Simulation summary

HSE06 gives Ni5Pb (Cmmm) (remark: doubtful: it relaxed to a cell whose proportions differ from the given one's by over 8%) a computed band gap of 0.00 eV.
GGA-PBEsol gives GeSiO4 (Cmmm) a computed band gap of 2.90 eV.
HSE06 predicts that rhombohedral ZnSnPAs (No. 160) has a computed band gap of 0.55 eV.
B3PW91 gives chalcopyrite AgGaSe2 (I-42d) (at 1.5 GPa) a computed band gap of 1.70 eV. When AgGaSe2 (chalcopyrite, I-42d) at ambient pressure is measured, the band gap is 1.82 eV.
r²SCAN predicts that rhombohedral YHfN2 (No. 166) has a computed band gap of 0.00 eV.
HISS predicts that tetragonal BaMgSi (No. 129) has a computed band gap of 0.00 eV.
evGW0@r²SCAN predicts that Al2Tl2SSe3 (P3m1) has a computed band gap of 0.40 eV.
r²SCAN predicts that In3BN3P (P3m1) (-2% biaxial strain in the (11-20) plane) has a computed band gap of 0.00 eV.
HSE06 gives CsCdCl2Br (P4/mmm) a computed band gap of 2.55 eV.
HSE06 gives tetragonal AgCd2InSe4 (No. 121) a computed band gap of 1.19 eV.
GGA-PBEsol predicts that zinc-blende BP (No. 216) (-2% uniaxial strain along [110]) has a computed band gap of 0.88 eV. When unstrained BP (F-43m) is measured, the band gap is 2.0 eV (298 K).
r²SCAN gives tetragonal CsRbCa2AsSb (No. 99) a computed band gap of 2.00 eV.
LDA gives cubic La3Ge (No. 221) (on the lattice of La3Sn) a computed band gap of 0.00 eV.
rVV10 gives TiSTe (P-6m2) (at 1.5 GPa) a computed band gap of 0.00 eV.
GGA-PBEsol gives rhombohedral Y3AlN4 (No. 166) (on the lattice of Sc3AlN4) a computed band gap of 0.00 eV.
HSE06 gives rhombohedral LaAuO2 (No. 166) a computed band gap of 3.76 eV.
DD-r²SCANH predicts that orthorhombic HOF (No. 19) has a computed band gap of 11.06 eV.
r²SCAN+D3(BJ) predicts that Ag2O (Fm-3m) has a computed band gap of 0.00 eV. In experiments on Ag2O (Pn-3m), the band gap is 1.2 eV.
PBE0 gives ScIn2AlN4 (Amm2) (at 8 GPa) a computed band gap of 3.24 eV.
GGA-PBEsol gives monoclinic Li5CuO4 (No. 12) (-1% biaxial strain in the (100) plane) a computed band gap of 1.04 eV.
GGA-PBEsol gives Fr2KYI6 (Fm-3m) a computed band gap of 3.22 eV.
HSE06 gives tetragonal Au4Ag (No. 139) a computed band gap of 0.00 eV.
LDA predicts that hexagonal Cr3N (No. 182) (-3% biaxial strain in the (0001) plane) has a computed band gap of 0.00 eV.
HSE06 gives trigonal SrAl2C2 (No. 164) a computed band gap of 1.12 eV.